[PBEsol] SrMgSe2 (space group R-3m): θD^el = 293.9 K
[PBEsol] BaSrRhO3 (space group C2/m, No. 12): θD^el = 393.6 K
[PBEsol] ordered Mg0.75Zn0.25Ga (space group Immm, No. 71): θD^el = 237.4 K
[PET-OMat-S (machine-learned potential)] NaLi3Au4Br8 (space group R-3m, No. 166): θD^el = 105.6 K